H-covered Si0.5Ge0.5(100) surface (2×1, 1 H on each dimer atom), etch step (*Ge)2(*SiH)Ge• + CH3Cl(g) → (*Ge)2(*SiH)GeCl + CH3(g) (the dangling bond taking Cl from CH3Cl), 1.22 nm² surface cell / r2SCAN+rVV10 (remark: one random arrangement of the alloy) / length of the new Ge-Cl bond in the product: 2.19 Å